First-principles data

According to r2SCAN-D4//ωB97X-D3(BJ), ion-pair production in the gas phase (e + SnFBr₂ → SnFBr⁺ + Br⁻ + e) (remark: not checked against measurements) has a thermochemical threshold energy at 0 K of 8.16 eV. At the PBE0-D3(BJ)//ωB97X-D3(BJ) level, the gas-phase DEA channel AsH₂(NH₂) + e⁻ → AsH₂ + NH₂⁻ (remark: not checked against measurements) shows a thermochemical threshold energy at 0 K of 2.10 eV.